## PdIrSi2 (010) surface [P21/m], 5.3 Å film
mBEEF results
work function: 4.95 eV

## ordered W0.5Mo0.5S1.25Te0.75 [P3m1], neutral interstitial O, 48-atom cell
r2SCAN+rVV10 results
remark: doubtful: the cells may differ in a second way, such as a distortion that only some of them made, so their differences needn't come from the stated change
largest shift of a host atom: 1.585 Å